Computed values

- substitutional nitrogen impurity (N_O) in amorphous InGaZnO4, O site, original bond lengths Ga–O 1.85 Å, Zn–O 2.05 Å, In–O 2.16 and 2.55 Å, E_F at the CBM, referenced to ½N2 and ½O2: DD-PBE0 (remark: a learned potential made the glass; not checked against measurements, and a related check on crystals missed; a single hole may be bound too weakly; one site in one model) energy required to form the defect in charge state 0 4.65 eV
- alpha-quartz SiO2 (P3_221), substitutional Ga impurity at the Si site adjacent to a substitutional N impurity at the O site (Ga_Si–N_O), charge +1, spin 1/2, about C1 symmetry, nucleus: Si with 4 O at 1.58 to 1.73 Å, 2.83 Å from the atom with the most spin: PBEsol on HSE06 geometries (remark: the isotropic part lacks core polarization) ²⁹Si Fermi contact term 7.51 MHz, silicon-29 dipolar hyperfine coupling constant (A∥ − A_iso)/2 -0.52 MHz